{"formula": "Ti2Cr2CN3", "sg": "R-3m, No. 166", "case": "(11-20) slab, slab thickness = 5.9 Å", "xc": "LDA", "WF [eV]": 4.15}